{"formula": "InGaZnO4 quenched into the amorphous state at 3 K ps⁻¹", "case": "O atom (bonded to 1 Ga and 2 Zn at 1.82 to 1.90 Å), defect-free, melt-quenched sample 2", "xc": "r2SCAN with semicore states", "remark": "such values missed their lab check; a learned potential made the glass", "C_Q (e²qQ/h) of ¹⁷O [MHz]": 3.52}